Simulation summary

| Compound | Case | Theory | Remark | ⁷¹Ga quadrupole coupling constant (C_Q) [MHz] |
|---|---|---|---|---|
| a-InGaZnO4 (cooling rate 270 K/ps) | Ga atom (bonded to 5 O at 1.90 to 2.00 Å), defect-free, melt-quenched sample 8 | HSE06 on r²SCAN geometries | such values missed their lab check; a learned potential made the glass | 16.6 |